Calculated properties

Mg2HfGeO6 (space group R3) (R3 site ordering, fraction of unlike pairs = 54%) was studied in rMS-RPBEl (remark: doubtful: it includes the strain energy of another functional's geometry), where its energy relative to the R3 order with 46% unlike pairs equals 22.44 meV/atom.